Computed values

| Formula | Case | Method | Remark | Result |
|---|---|---|---|---|
| MoSe2 (3 layers, stacking AbA/CaC/AbA) | stacking listed bottom to top, anions in uppercase | rev-vdW-DF2 | not checked against measurements | electrostatic potential offset of layer 2 relative to layer 1 (averaged over each layer's atoms, layers labelled from the bottom) 61.0 mV; electrostatic potential offset of layer 3 relative to layer 2 (averaged over each layer's atoms, layers labelled from the bottom) -61.0 mV |
| 5-layer stack of MoS2 in AbA BcB CaC AcA CbC stacking | stacking listed bottom to top, anions in uppercase | optB86b-vdW | not checked against measurements | electrostatic potential offset of layer 2 relative to layer 1 (averaged over each layer's atoms, layers labelled from the bottom) -50.3 mV; electrostatic potential offset of layer 3 relative to layer 2 (averaged over each layer's atoms, layers labelled from the bottom) -59.5 mV; electrostatic potential offset of layer 4 relative to layer 3 (averaged over each layer's atoms, layers labelled from the bottom) -1.4 mV; electrostatic potential offset of layer 5 relative to layer 4 (averaged over each layer's atoms, layers labelled from the bottom) -65.2 mV |
| 5-layer stack of BN in Ab Bc Ab Bc Cb stacking | stacking listed bottom to top, anions in uppercase | r2SCAN+rVV10 | not checked against measurements | electrostatic potential offset of layer 2 relative to layer 1 (averaged over each layer's atoms, layers labelled from the bottom) 139.0 mV; Δne transferred upwards from layer 1 to layer 2 -3.29 ×10¹² cm⁻²; electrostatic potential offset of layer 3 relative to layer 2 (averaged over each layer's atoms, layers labelled from the bottom) -114.6 mV; Δne transferred upwards from layer 2 to layer 3 3.27 ×10¹² cm⁻²; electrostatic potential offset of layer 4 relative to layer 3 (averaged over each layer's atoms, layers labelled from the bottom) 117.8 mV; Δne transferred upwards from layer 3 to layer 4 -3.27 ×10¹² cm⁻² |
| a 5-layer stack of WS2 in AbA BcB CaC AbA BcB stacking | sites lettered from the bottom, anions in capitals | DFT (LDA) | not checked against measurements | electrostatic potential offset of layer 2 relative to layer 1 (averaged over each layer's atoms, layers labelled from the bottom) -66.7 mV; electrostatic potential offset of layer 3 relative to layer 2 (averaged over each layer's atoms, layers labelled from the bottom) -78.6 mV; electrostatic potential offset of layer 4 relative to layer 3 (averaged over each layer's atoms, layers labelled from the bottom) -78.5 mV; electrostatic potential offset of layer 5 relative to layer 4 (averaged over each layer's atoms, layers labelled from the bottom) -90.9 mV |
| stack of α-In2Se3-type Ga2Se3 (fourfold side down), α-In2Se3-type Ga2Se3 (fourfold side up) and α-In2Se3-type Ga2Se3 (fourfold side down) (bottom to top) in AbBcA BaCcB CaAbC stacking | stacking listed bottom to top, anions in uppercase | rev-vdW-DF2 with spin-orbit coupling | not checked against measurements | electrostatic potential offset of layer 2 relative to layer 1 (averaged over each layer's atoms, layers labelled from the bottom) 55.2 mV; electrostatic potential offset of layer 3 relative to layer 2 (averaged over each layer's atoms, layers labelled from the bottom) -34.2 mV |
| a 5-layer stack of WSe2 in AbA BcB AbA BaB AbA stacking | sites lettered from the bottom, anions in capitals | DFT (LDA) | not checked against measurements | electrostatic potential offset of layer 2 relative to layer 1 (averaged over each layer's atoms, layers labelled from the bottom) -49.4 mV; electrostatic potential offset of layer 3 relative to layer 2 (averaged over each layer's atoms, layers labelled from the bottom) 61.3 mV; electrostatic potential offset of layer 4 relative to layer 3 (averaged over each layer's atoms, layers labelled from the bottom) 1.1 mV; electrostatic potential offset of layer 5 relative to layer 4 (averaged over each layer's atoms, layers labelled from the bottom) -13.1 mV |
| a 3-layer stack of InSe in AbbA BaaB AbbA stacking | sites lettered from the bottom, anions in capitals | optB86b-vdW | not checked against measurements | electrostatic potential offset of layer 2 relative to layer 1 (averaged over each layer's atoms, layers labelled from the bottom) 15.8 mV; electrostatic potential offset of layer 3 relative to layer 2 (averaged over each layer's atoms, layers labelled from the bottom) -15.8 mV |